DFT results

BiNOF6 [P-1, #2] / BSE on r²SCAN / O K-edge linear dichroism: 15.02 Mb / redshift of the first oxygen K-edge peak from the conduction band onset by the Bethe-Salpeter equation: 6.9 eV